Computed values

formula  space group  theory  remark  ΔH_mix relative to MgScRhPt (P-42m) and MgTiRhPt (P-42m) [meV atom⁻¹]
Pt₄Rh₄TiSc₃Mg₄  P-42m, #111  DFT-PBEsol  doubtful: the cell and its end members may not have kept one structure  -3.782
Pt₂Rh₂TiScMg₂  P-42m, #111  hybrid DFT (HSE06)  doubtful: the cell and its end members may not have kept one structure  12.61